{"compound": "a-InGaO (In:Ga = 1:1)", "system": "Ga atom (neighbours O at 1.81, 1.83, 1.84 and 1.89 Å; nearest metal In at 2.97 Å; 2.3 Å from the defect) at an O vacancy (charge +2; the missing O was bonded to 1 In and 2 Ga; nearest metals Ga at 2.2 Å, Ga at 2.3 Å, In at 2.5 Å, Ga at 2.8 Å and Ga at 3.6 Å)", "method": "HSE06 ΔSCF on r2SCAN geometries", "remark": "not checked against measurements; a learned potential made the glass; without the cell's charged background, about 0.2 eV higher per unit of positive charge", "Ga 2p core-level binding energy shift relative to the Ga average in the defect-free film [eV]": 0.81}
{"compound": "a-GaZnO (Ga:Zn = 5:1)", "system": "Ga atom (with a share of the trapped electrons; neighbours O at 1.84, 1.89 and 1.92 Å; nearest metal Ga at 2.45 Å; 1.56 Å from the defect) at an O vacancy (charge 0; the missing O was bonded to 2 Ga and 1 Zn; nearest metals Ga at 1.6 Å, Ga at 1.6 Å, Zn at 2.3 Å, Ga at 2.9 Å and Ga at 3.2 Å)", "method": "LAK ΔSCF on r2SCAN geometries", "remark": "not checked against measurements; a learned potential made the glass", "Ga 2p core-level binding energy shift relative to the Ga average in the defect-free film [eV]": -0.30}
{"compound": "low-density non-crystalline InGaZnO4 (mass density 5.53 g/cm³)", "system": "metal with a share of the trapped electrons at an O vacancy (charge 0)", "method": "HSE06 ΔSCF on r2SCAN geometries", "remark": "not checked against measurements; a learned potential made the glass; some sites may ionize in a larger cell; some sites include a lasting rearrangement of the glass", "Ga 2p ⟨ΔE_b⟩ over 23 Ga sites (zero at the mean Ga binding energy of the film without defects) [eV]": -0.54, "Ga 2p XPS binding-energy shift from the element's average in the defect-free film (lowest of 23 sites occupied by Ga) [eV]": -1.35, "Ga 2p core-level shift (CLS) from the mean Ga 2p BE of the defect-free film, maximum across the 23 sites that are Ga [eV]": 0.25, "Ga 2p ΔBE spread (1σ over the 23 selected sites that are Ga) [eV]": 0.35, "In 3d ⟨ΔE_b⟩ over 26 In sites (zero at the mean In binding energy of the film without defects) [eV]": -0.36, "In 3d XPS binding-energy shift from the element's average in the defect-free film (lowest of 26 sites occupied by In) [eV]": -1.56}
{"compound": "non-crystalline Al2O3 layer over a non-crystalline InGaZnO4 underlayer", "system": "Ga atom (bonded to 4 O at 1.80 to 2.01 Å and 1 F at 2.04 Å; bonded to the added F; 5.3 Å into the amorphous InGaZnO4 from the interface) at an O vacancy with added F (charge +1; 6.3 Å into the amorphous InGaZnO4 from the interface) in a stack", "method": "HSE06 ΔSCF", "remark": "atoms' shifts narrowly missed their lab check; one small model of the interface", "Ga 2p BE shift vs. the same atom without the defect [eV]": 0.59}
{"compound": "wurtzite AlN", "space_group": "P63mc", "system": "Ga on Al's site next to interstitial N, charge -3, atom: Ga with 4 N at 1.93 to 1.97 Å, part of the defect", "method": "r2SCAN ΔSCF", "remark": "such values missed their lab check, which had only other elements", "Ga 2p binding energy minus that of gallium substituting for aluminum in charge state 0 [eV]": -1.48, "Ga 2p BE shift due to initial-state effects, relative to the Ga-on-Al defect at q = 0 [eV]": -1.44, "final-state screening term in ΔE_B(Ga 2p) relative to Ga_Al(q = 0) [eV]": -0.04}
{"compound": "wurtzite GaN", "space_group": "P63mc", "system": "As on N's site next to a vacancy of Ga, charge -3, atom: Ga with 3 N at 1.97 to 1.98 Å and 1 As at 2.32 Å, 2.3 Å from the defect", "method": "r2SCAN ΔSCF", "remark": "such values missed their lab check, which had only other elements", "ΔE_B(Ga 2p) relative to the perfect crystal [eV]": -1.49, "initial-state contribution to the Ga 2p core-level shift relative to the perfect crystal [eV]": -1.20, "final-state relaxation contribution to the Ga 2p BE shift from the perfect-lattice value [eV]": -0.29}
{"compound": "Al2O3/GaN(0001) interface", "system": "Ga atom (bonded to 4 N at 1.92 to 2.10 Å; 4.6 Å from the defect's centre; 1.5 Å into the GaN from the interface at the Ga face (0001) of GaN) at a Ga vacancy (charge -3; 6.1 Å into the GaN from the interface at the Ga face (0001) of GaN) in a stack", "method": "r2SCAN ΔSCF on HSE06 geometries", "remark": "atoms' shifts narrowly missed their lab check; one small model of the interface; the glass has partly ordered", "Ga 2p BE shift vs. the same atom without the defect [eV]": -1.19}
{"compound": "Al2O3-covered, cation-terminated In0.5Ga0.5As(001)", "system": "Ga atom (bonded to 1 O at 1.89 Å, 1 Cl at 2.26 Å and 2 As at 2.45 to 2.53 Å; bonded to the added Cl; 0.6 Å into the In0.5Ga0.5As from the interface) at a Ga dangling bond (backed by two As and one O) with added Cl (charge 0; 0.1 Å into the In0.5Ga0.5As from the interface) in a stack", "method": "PBEsol ΔSCF on HSE06 geometries", "remark": "atoms' shifts narrowly missed their lab check; one small model of the interface; the alloy is an ordered stand-in", "Ga 2p BE shift vs. the same atom without the defect [eV]": 0.45, "initial-state component of the Ga 2p CLS vs. the same atom in the defect-free cell [eV]": 0.39, "final-state term of ΔE_B(Ga 2p) relative to the same atom in the defect-free model [eV]": 0.06}
{"compound": "a-GaZnO (Ga:Zn = 1:5)", "system": "Ga atom (with a share of the trapped electrons; neighbours O at 1.85, 1.89 and 1.92 Å; nearest metal Zn at 2.47 Å; 4.17 Å from the defect) at interstitial H (charge -1; as a hydroxyl; nearest metals Zn at 2.4 Å, Ga at 2.4 Å, Zn at 2.5 Å, Zn at 2.7 Å and Zn at 2.7 Å)", "method": "HSE06 ΔSCF on r2SCAN geometries", "remark": "not checked against measurements; a learned potential made the glass; metals trap two of the electrons, and in HSE06 such forms are almost never as stable as charge +1; includes a lasting rearrangement of the glass; without the cell's charged background, about 0.2 eV higher per unit of positive charge", "Ga 2p core-level binding energy shift relative to the Ga average in the defect-free film [eV]": -0.83}
{"compound": "a-GaZnO (Ga:Zn = 1:2)", "system": "Ga atom (neighbours O at 1.82, 1.86 and 1.90 Å; H at 1.58 Å; nearest metal Ga at 2.96 Å; 1.58 Å from the defect) at an O vacancy holding one H (charge +1; as H on metal; the missing O was bonded to 1 Ga and 2 Zn; nearest metals Ga at 1.7 Å, Zn at 2.0 Å, Zn at 2.1 Å, Ga at 3.0 Å and Zn at 3.4 Å)", "method": "r2SCAN ΔSCF", "remark": "not checked against measurements; a learned potential made the glass; without the cell's charged background, about 0.2 eV higher per unit of positive charge", "Ga 2p core-level binding energy shift relative to the Ga average in the defect-free film [eV]": 0.42}
{"compound": "non-crystalline HfO2 layer over a non-crystalline InGaZnO4 underlayer", "system": "Ga atom (bonded to 3 O at 1.91 to 2.00 Å and 1 In at 2.96 Å; 1.6 Å from the defect's centre; 6.6 Å into the amorphous InGaZnO4 from the other interface) at an O vacancy (charge 0; 6.5 Å into the amorphous InGaZnO4 from the interface) in a stack", "method": "r2SCAN ΔSCF on HSE06 geometries", "remark": "atoms' shifts narrowly missed their lab check; one small model of the interface", "Ga 2p BE shift vs. the same atom without the defect [eV]": -0.50}
{"compound": "rock salt magnesia", "system": "fluorine–gallium complex (F_O–Ga_Mg), charge 0, atom: Ga with 5 O at 2.10 to 2.29 Å and 1 F at 2.55 Å, part of the defect", "method": "PBEsol ΔSCF on r2SCAN geometries", "remark": "such values missed their lab check, which had only other elements", "Ga 2p binding energy minus that of gallium substituting for magnesium in charge state +1 [eV]": -1.82}
{"compound": "amorphous In-Ga-Zn-O (In:Ga:Zn = 1:2:1)", "system": "Ga atom (neighbours O at 1.89, 1.90, 1.92, 1.93 and 1.94 Å; nearest metal Ga at 3.03 Å; 2.58 Å from the defect) at interstitial H (charge +1; as a hydroxyl; nearest metals Ga at 2.3 Å, Ga at 2.6 Å, In at 2.7 Å, Ga at 2.8 Å and In at 3.0 Å)", "method": "HSE06 ΔSCF on r2SCAN geometries", "remark": "not checked against measurements; a learned potential made the glass; without the cell's charged background, about 0.2 eV higher per unit of positive charge", "Ga 2p core-level binding energy shift relative to the Ga average in the defect-free film [eV]": 0.02}
{"compound": "amorphous In-Ga-Zn-O (In:Ga:Zn = 2:3:1)", "system": "Ga atom (neighbours O at 1.79, 1.81 and 1.90 Å; H at 1.69 Å; nearest metal Ga at 3.11 Å; 1.69 Å from the defect) at an O vacancy holding two H (charge +2; as one H on metal and a hydroxyl; the missing O was bonded to 2 In and 1 Ga; nearest metals Ga at 1.8 Å, In at 2.1 Å, In at 2.5 Å, Ga at 2.9 Å and Zn at 3.1 Å)", "method": "r2SCAN ΔSCF", "remark": "not checked against measurements; a learned potential made the glass; without the cell's charged background, about 0.2 eV higher per unit of positive charge", "Ga 2p core-level binding energy shift relative to the Ga average in the defect-free film [eV]": 0.56}
{"compound": "amorphous In-Ga oxide (In:Ga = 1:5)", "system": "Ga atom (with a share of the trapped electrons; neighbours O at 1.86, 1.90 and 1.98 Å; nearest metal Ga at 2.48 Å; 3.52 Å from the defect) at interstitial H (charge -1; as a hydroxyl; nearest metals Ga at 2.4 Å, Ga at 2.5 Å, In at 2.6 Å, Ga at 3.0 Å and Ga at 3.1 Å)", "method": "LAK ΔSCF on r2SCAN geometries", "remark": "not checked against measurements; a learned potential made the glass; metals trap two of the electrons, and in HSE06 such forms are almost never as stable as charge +1; without the cell's charged background, about 0.2 eV higher per unit of positive charge", "Ga 2p core-level binding energy shift relative to the Ga average in the defect-free film [eV]": -0.49}
{"compound": "amorphous In-Ga-Zn oxide (In:Ga:Zn = 1:4:1)", "system": "Ga atom (with a share of the trapped electrons; neighbours O at 1.85, 1.89 and 1.91 Å; nearest metal Ga at 2.60 Å; 1.71 Å from the defect) at an O vacancy (charge 0; the missing O was bonded to 3 Ga; nearest metals Ga at 1.4 Å, Ga at 1.7 Å, Ga at 2.4 Å, Ga at 3.5 Å and In at 3.6 Å)", "method": "LAK ΔSCF on r2SCAN geometries", "remark": "not checked against measurements; a learned potential made the glass", "Ga 2p core-level binding energy shift relative to the Ga average in the defect-free film [eV]": -0.55}
{"compound": "zinc-blende GaAs", "space_group": "F-43m", "system": "interstitial Au, charge +1, atom: Ga with 4 As at 2.40 to 2.68 Å and 1 Au at 2.54 Å, 2.5 Å from the defect", "method": "PBEsol ΔSCF on r2SCAN geometries", "remark": "such values missed their lab check, which had only other elements; one k-point can split like atoms by about 0.3 eV", "ΔE_B(Ga 2p) relative to the perfect crystal [eV]": 0.33}
{"compound": "non-crystalline Ga2O3", "system": "Ga atom (with a share of the trapped electrons; neighbours O at 1.89, 2.03, 2.04 and 2.10 Å; nearest metal Ga at 2.42 Å; 3.63 Å from the defect) at an O vacancy holding one H (charge -1; as H on metal; the missing O was bonded to 3 Ga; nearest metals Ga at 1.9 Å, Ga at 2.0 Å, Ga at 2.2 Å, Ga at 3.0 Å and Ga at 3.2 Å)", "method": "LAK ΔSCF on r2SCAN geometries", "remark": "not checked against measurements; a learned potential made the glass; metals trap two of the electrons; without the cell's charged background, about 0.2 eV higher per unit of positive charge", "Ga 2p core-level binding energy shift relative to the Ga average in the defect-free film [eV]": -1.13}